DFT results

PBE gives tetragonal scheelite TlReO4 a calculated Eg (direct) of 3.50 eV.

r2SCAN predicts that Al1 C2 Sn1 Ti4 in P-6m2 has a calculated band-gap energy of 0.0 eV.

HSE06 gives K2 O12 W3 Zn2 in P1 a calculated band-gap energy of 5.7 eV.

HSE06 predicts that RbScS2 in R-3m has a calculated band-gap energy of 2.8 eV.

PBEsol+DMFT at 600 K, paramagnetic predicts that Fe3 O4 in Imma (double counting: following, kelvin: 600) has a maximum persistent local moment μ_loc (one Cartesian component, paramagnetic DMFT) of 4.8 Bohr magnetons.

PBE gives F6 Na1 Nb1 in Fm-3m a ρ_calc of 2.48 g/cc, an energy above the lowest-energy combination of other phases of -95 meV per atom and a cohesive energy of the solid of 5.03 eV atom⁻¹.

r2SCAN gives V2W2GeC3 in P-6m2 a V/N of 11 Å^3/atom.

r²SCAN+U+rVV10 gives Cl15 Mo2 Os2 W1 in R32 (remark: the magnetic order is undecided) a magnetic moment of 0.1 μ_B/atom.

r²SCAN+U predicts that Cs1 Fe1 O4 Si1 in P31c has a V/N of 17 Å^3/atom.

an optimally tuned hybrid (PBE-based) predicts that Cd1 O4 S1 in P6_222 has an optimally tuned αSR of 37.9 % and a spread Ω of the Wannier function used in the optimal tuning of 3.35 Å².

HSE06 predicts that Nb1 O6 Sc1 Te1 in P3 has a V/N of 13 Å^3/atom.

r²SCAN+U gives Ac2 Lu1 O6 W1 in P2_1/c a magnetic moment of 0.0 μ_B/atom.

HSE06 gives PbCl2-type BaBrCl in Pnma a calculated Eg (direct) of 5.61 eV.

r2SCAN gives B7 Ca2 Si1 in Pmc2_1 a K0 of 136 GPa.

PBE gives K2ZnF4 in I4/mmm an enthalpy of formation of -2.6 eV atom⁻¹.

r2SCAN gives Ba1 Bi2 Cd1 in I4/mmm a K0 of 34 GPa.

PET-OMATPES, in a cluster expansion on structures that the potential relaxed and DFT didn't gives Be2 Co4 Nb1 Si2 in I4/mmm (pair: Be Si) a chemical ordering energy from a cluster expansion fitted to a machine-learning potential of 93 meV per atom.

r2SCAN predicts that Bi2GaO6 in P42/mnm has a magnetic moment of 0.0 μ_B/atom.

PBE gives Ce2Os9B6 in P6/mmm a magnetic moment of 0.0 μ_B/atom.

r²SCAN0 predicts that B2 O5 Si1 in C2 has an enthalpy of formation of -2.7 eV atom⁻¹.

r2SCAN predicts that La3 Li3 Si2 Sn1 in P-62m has an elastic shear modulus of 35 GPa and a Young's modulus E of 85 GPa.

PBE gives Ag2 F9 in P2/m a ρ_calc of 3.34 g/cc, an energy above the lowest-energy combination of other phases of 57 meV per atom, a cohesive energy of the solid of 2.10 eV atom⁻¹ and a Fermi-level density of states of 0.88 per eV per atom.

PBEsol predicts that Fe2 In1 Ta1 in Fm-3m has a ρ_calc of 12.24 g/cc and a Fermi-level density of states of 0.15 per eV per atom.

r2SCAN predicts that Ir2 Na9 O9 in P-1 has a V/N of 13 Å^3/atom.

r²SCAN+rVV10 predicts that Br4 Rb2 Sr1 in I4/mmm has a V/N of 42 Å^3/atom.

r²SCAN+U predicts that Cr2 Ga1 O8 W1 in Imm2 has a V/N of 10 Å^3/atom.

PBE gives Mn7 O12 in P-1 a V/N of 10 Å^3/atom.

r²SCAN+U predicts that Cs4 Ni1 O5 in P-1 has a ρ_calc of 4.52 g/cc and an energy above the lowest-energy combination of other phases of 17 meV per atom.

r2SCAN predicts that Mo3C in R-3c has a V/N of 13 Å^3/atom.

HSE06 gives KMn2P2 in I4/mmm a V/N of 22 Å^3/atom.

r²SCAN0 gives benitoite-type KCaP3O9 an enthalpy of formation of -2.7 eV atom⁻¹.

HSEsol predicts that In1 Na1 Te2 in I-4m2 has a calculated Eg (direct) of 1.57 eV, a ρ_calc of 4.96 g/cc and an energy above the lowest-energy combination of other phases of 77 meV per atom.